Computed values

1. (10-11) Sn6Fe6Hf surface (#191), slab thickness = 4.1 Å: GGA-PBEsol (remark: not the ground state) surface formation energy 1.25 J/m^2
2. (110) rocksalt SnSe surface (#225), slab thickness = 6.3 Å: optB88-vdW surface formation energy 0.61 J/m^2